formula & system & method & maximum bond angle θ(F-Nb-N) [degrees] \\
\hline
gaseous NbF5(NHMe2)⁻ & doublet, anion of: (dimethylamine)pentafluoroniobium & ωB97X-D3(BJ) & 179 \\